Simulation summary

We ran MACE-MPA-0 (machine-learned potential) on CdAg2SnTe4 in I-42m and found that its mean atomic volume is 35.1 Å3/atom.
When RbVOBr3Cl in P1, No. 1 is calculated with PET-OMat-S (machine-learned potential) (remark: doubtful: it relaxed to a cell whose proportions differ from the given one's by over 8%), the isotropic aggregate V_S is 0.980 km s⁻¹ and the elastic Debye temperature θ_D is 100.8 K.
When CsVTe3 in C222_1, No. 20 (at the lattice parameters of CsVSe3) is calculated with PET-OMat-S (machine-learned potential) (remark: without LO-TO splitting), the highest phonon wavenumber at q = 0 (without LO–TO splitting) is 297 cm-1.
When ordered Ba0.5Ca0.5PtO3 in Amm2, No. 38 is calculated with r2SCAN, the E_form is -1.67 eV atom⁻¹.
We ran HISS on SrPtSn in P4/nmm, No. 129 and found that its near-Fermi-level density of states (DOS, window half-width ≈ 0.2 eV) is 0.513 states/eV per atom.
We ran HSE06 on Rb4HCl2Br in P2/m, No. 10 (at the lattice parameters of Cs4HCl2Br) and found that its calculated VBM–CBM gap is 3.81 eV.
We ran DD-PBE0 on Mg2S3O in P2_1, No. 4 and found that its calculated direct gap E_g,dir is 3.367 eV.
When Sr2IrCuN2 in Pmmm, No. 47 (at the lattice parameters of Ca2IrCuN2) is calculated with r2SCAN, the near-Fermi-level density of states (DOS, window half-width ≈ 0.2 eV) is 0.285 states/eV per atom.
When MgPb2SnTe4 in C2/m, No. 12 (P = 3 GPa) is calculated with PBEsol, the mean atomic volume is 29.2 Å3/atom.
We ran SevenNet-0 (machine-learned potential) on Co5Al2 in R-3m, No. 166 and found that its lowest optical phonon frequency at Γ (imaginary shown as negative) is 133.7 cm-1.
When Ga2BP3 in Imm2, No. 44 is calculated with r2SCAN, the lowest optical phonon frequency at Γ (imaginary shown as negative) is 112.7 cm-1, the mean phonon thermal conductivity κ_ph at a temperature of 300 K is 48.83 W/mK and the mean phonon thermal conductivity κ_ph at room temperature, excluding phonon-isotope scattering is 51.84 W/mK.
We ran r2SCAN on SrHfO3 in Imma (remark: without LO-TO splitting) and found that its highest phonon wavenumber at q = 0 (without LO–TO splitting) is 823 cm-1.
We ran MACE-MPA-0 (machine-learned potential) on Fe3Sn2Pb in P-6m2, No. 187 (remark: without LO-TO splitting) and found that its highest phonon wavenumber at q = 0 (without LO–TO splitting) is 183 cm-1.
We ran r2SCAN on ordered Zr0.5Ti0.5WN in Amm2, No. 38 and found that its E_form is -0.72 eV atom⁻¹.
We ran optB88-vdW+U on VInBiF6 in P3, No. 143 and found that its net spin moment is 0.33 μB per atom.
We ran MGGAC on MgSnP2O8 in C2/m, No. 12 (remark: doubtful) and found that its hole eff. mass (directional harmonic avg.) is 2.087 mₑ.
When TiRuAl in P-62m, No. 189 is calculated with r2SCAN, the near-Fermi-level density of states (DOS, window half-width ≈ 0.2 eV) is 0.861 states/eV per atom.
We ran HSE06 on Co2RuSi2 in I4/mmm and found that its calculated VBM–CBM gap is 0.00 eV.
We ran HSE06 on Ca2LaBiO6 in C2/m, No. 12 (at the lattice parameters of Ca2LaNbO6) and found that its calculated VBM–CBM gap is 3.38 eV.
We ran PET-OMat-S (machine-learned potential) on ZrV3P2 in I4mm and found that its compression modulus is 176 GPa.
We ran PBEsol on ZrIrAuAl in F-43m, No. 216 and found that its near-Fermi-level density of states (DOS, window half-width ≈ 0.2 eV) is 0.588 states/eV per atom and its average band velocity magnitude at E_F is 4.702 10⁵ m/s.
When Sr2ZnSe2F2 in P-4m2, No. 115 is calculated with PBEsol, the E_form is -2.46 eV atom⁻¹.
When TaW3CN3 in Pmm2, No. 25 is calculated with PBEsol, the intrinsic resistivity at 300 K is 23.9 micro-ohm cm.
When ordered KSnP0.5Sb0.5 in P3m1, No. 156 (at the lattice parameters of Rb2Sn2PSb) is calculated with r2SCAN, the lowest optical phonon frequency at Γ (imaginary shown as negative) is 30.72 cm-1.
When ScTa2 in Fd-3m, No. 227 is calculated with rMS-RPBEl, the calculated VBM–CBM gap is 0.00 eV.
We ran PBEsol on PdPtAgZn in I4/mmm and found that its compression modulus is 176 GPa.
We ran PET-OMAD-S (machine-learned potential) on ordered Zn0.5Hg0.5TiO3 in R3, No. 146 (under uniaxial strain of +2.4% in the [0001] direction, other dimensions fixed) and found that its strain energy per atom is 3.754 meV per atom and its stress along the uniaxial loading direction (positive for tension) is 4.470 GPa.
When ordered Ga0.8Al0.2N in I-4, No. 82 is calculated with r2SCAN, the ρ is 5.585 g/cc, the average nearest-neighbor distance is 1.916 angstrom, the a is 7.070 angstrom, the unit cell dimension c is 4.472 angstrom and the average distance from the N site to its 4 nearest neighbors is 1.937 angstrom.
When LaV2Si2C in P4/mmm, No. 123 is calculated with r2SCAN, the E_form is -0.68 eV atom⁻¹.
We ran PBEsol on Sr2HgAs2 in Cmc2_1, No. 36 and found that its mean atomic volume is 27.9 Å3/atom.
When MgZr3 in Pm-3m is calculated with HSE06, the calculated VBM–CBM gap is 0.00 eV.
When Ba2LuAgO4 in P4/mmm, No. 123 is calculated with mBJ, the electron band mass is 1.31 mₑ.